DFT results

Si(CH3)(OCH(CH2N(CH3)2)(CH3)) adsorbed on Cu(111) was studied in rev-vdW-DF2, where its nearest-neighbour Si_ads–Cu_surf distance equals 2.33 Å, its intra-adsorbate C–Si bond length equals 1.89 Å, its intra-adsorbate Si–O bond length equals 1.68 Å, its intra-adsorbate O–C bond length equals 1.42 Å, its intra-adsorbate C–C bond length equals 1.52 Å and its intra-adsorbate C–N bond length equals 1.48 Å.
decomposition of adsorbed CH₃C to adsorbed CH₃ and adsorbed atomic carbon on Al-terminated RuAl(100) was studied in harmonic transition-state theory on rev-vdW-DF2 (remark: this method missed its lab check on barriers), where its log10 of the rate constant of the forward reaction in s⁻¹ at 200 °C equals 0.8, its log10 of the rate constant of the forward reaction in s⁻¹ at 300 °C equals 3.1, its log10 of the rate constant of the forward reaction in s⁻¹ at 400 °C equals 4.7 and its log10 of the site-normalized backward rate constant in s⁻¹ at unit coverages, 300 °C equals 1.0.
Within PBE0-D3(BJ)//ωB97X-D3(BJ), the gas-phase dissociation SnH3(NEt2) → SnH2(NEt2) + H (remark: not checked against measurements) is found to have a bond dissociation energy D_0 of 2.85 eV.
Ir₄Ca₃Si₄ (I4̄3m, no. 217) (after r2SCAN structural relaxation) was studied in r²SCAN + Boltzmann transport with a constant relaxation time (remark: this method missed its lab check on Hall coefficients for a constant mean free path), where its ordinary Hall coefficient R0 in the weak-field limit at 295 K (negative for electron-like carriers) equals -21.7 ×10⁻¹⁰ m³/C.
Within RPBE-D3//r²SCAN+rVV10, Cl2 adsorbed on Si(111), with one H on each top Si atom (coverage 0.87 per nm², reacted: split into 2 × Cl (on Si), 1 Cl-Cl bond opened) (remark: not checked against measurements; other products may be lower) is found to have a reactive adsorption energy from the gas (negative if exothermic) of -2.25 eV.
Within r²SCAN+rVV10 with HSE06 band edges, a manganese interstitial defect (Mnᵢ) in cubic indium monophosphide (F4̄3m, no. 216) (remark: a lower state may be missing; less sure for a partly filled d or f shell) is found to have a trap level Et − Ev (2+/+) of 1.40 eV and a trap depth Ec − Et (2+/+) of 0.01 eV.
the aqueous cleavage of the Si-H bond of Si(SiH3)2(OH)-H (a cluster model of silicon) by water (3 further explicit waters, in pure water, associative path) was studied in PBE0-D3(BJ)/SMD//B3LYP-D4 (remark: this method missed its lab check; in ωB97M-V/SMD it lies below a neighboring minimum, so is no barrier from that side), where its ΔG‡(TS1) relative to separated reactants (Si–O formation + 2 H transfers, 25 °C) equals 80.9 kJ mol⁻¹.
Within optB88-vdW//rev-vdW-DF2, SiCl₂CH₃* → SiClCH₃* + Cl* on Ru(0001) (remark: not checked against measurements) is found to have a reaction energy with each species adsorbed separately of -0.72 eV.
Within ωB97X-D3(BJ), gaseous Mo(PhEt)2 (name: bis(ethylbenzene)molybdenum) is found to have a ZPE of 8.686 eV.
Within r²SCAN+rVV10, the reaction In(CH3)3(g) + H* → In(CH3)2* + CH4(g) (exchange with a surface group; the molecule's C atom bonds to the surface group's H atom, and the rest of the molecule stays on the surface) at a surface N adatom on H-covered InN(0001)-2×2 with N adatoms (1.30 nm² cell) is found to have a TS distance between the C and H atoms that become bonded of 1.44 Å, a d(In–C) at the TS (bond cleaved) of 2.48 Å, a d(N–H) at the TS (bond cleaved) of 1.33 Å and a lower bound on the imaginary frequency of the transition state of 1469 cm⁻¹.
the step CH₃CH₂OH* + F* → CH₃CH₂O* + HF* on Mo(110) with a preadsorbed F coverage of 10.7 nm⁻² (supercell area of 1.12 nm²) was studied in harmonic transition-state theory on rev-vdW-DF2 (remark: this method missed its lab check on clean surfaces' barriers; the layer rearranges into a higher form than its reference, and a lower one may exist; the layer has a lower arrangement that the search missed), where its log10 of the forward rate constant in s⁻¹ at 200 °C, per site at unit coverages equals 4.9, its log10 of the forward rate constant in s⁻¹ at 300 °C, per site at unit coverages equals 6.5 and its log10 of the forward rate constant in s⁻¹ at 400 °C, per site at unit coverages equals 7.6.
an isolated pair of neutral K and Nb atoms (lowest electronic state found, relative to the separate atoms) was studied in scalar-relativistic r²SCAN (remark: not checked against measurements), where its V(r = 0.25 Å) equals 8366.8 eV, its V(r = 0.3 Å) equals 5521.8 eV, its V(r = 0.35 Å) equals 3850.8 eV, its V(r = 0.4 Å) equals 2674.3 eV, its V(r = 0.45 Å) equals 1905.6 eV and its V(r = 0.5 Å) equals 1403.1 eV.
Within r²SCAN+rVV10, the band of the symmetric Si-C stretch of CH3 bonded to Si (one mode per cell) at the reacting site after the step O-H* + SiMe3(NMe2) → O-SiMe3* + HNMe2 on hydroxylated monoclinic ZrO₂(1̄11) (bridging OH density 4.5 nm⁻²) (1.3 nm² surface cell) (remark: such values missed their lab check in r2SCAN+rVV10; the product may have lower forms) is found to have a harmonic frequency of 620 cm⁻¹ and a harmonic freq. (deuterated, H → D) of 550 cm⁻¹.
Within r2SCAN, gallium mononitride (P6₃mc, no. 186) (hexagonal wurtzite, stretched by the same strain along both axes in (0001), thickness unconstrained) (remark: not checked against measurements) is found to have a theoretical biaxial strength at the first true-stress peak of 32.8 GPa, a nominal equibiaxial strain at the stress maximum of 14 % and a σ_ideal/M_biaxial of 0.073.
Within PBE0-D3(BJ)/SMD//B3LYP-D4, the aqueous oxidation of the Si-Sb bond of SiH2(OH)-SbH2 (a cluster model of antimony-doped silicon) by H2O2 (explicit solvation by 3 extra waters, 1 molar etchant, oxidation in more than one elementary step) (remark: this method missed its lab check) is found to have a reactant-complex free energy at 25 °C, referenced to the free reactants of 18.8 kJ mol⁻¹, a ΔG for forming the first intermediate, an adduct, from the separate reactants at 25 °C of 69.4 kJ mol⁻¹, a G_rel(TS2) at 25 °C (Si–Sb bond rupture, isolated reactants = 0) of 79.5 kJ mol⁻¹, a free energy of intermediate 2, with the bond cleaved and a new group on the centre, relative to the isolated reactants at 25 °C of 63.1 kJ mol⁻¹, a Gibbs energy of the third transition state relative to the separated reactants (Sb-O forms, O-O breaks and H transfer, 25 °C) of 77.5 kJ/mol and a free energy of the product complex with respect to the isolated reactants at 25 °C of -390.6 kJ mol⁻¹.
Within r2SCAN, an O atom (bonded to 3 In and 1 Zn; 3.47 Å from the defect) at interstitial H (charge +1; as a hydroxyl; nearest metals In at 2.6 Å, In at 2.8 Å, Ga at 2.8 Å, In at 2.9 Å and Ga at 3.1 Å) in a-InGaZnO (In:Ga:Zn = 2:1:1) (remark: such values missed their lab check; a learned potential made the glass) is found to have an oxygen-17 quadrupolar coupling C_Q of 3.39 MHz and an electric field gradient asymmetry parameter of 0.32.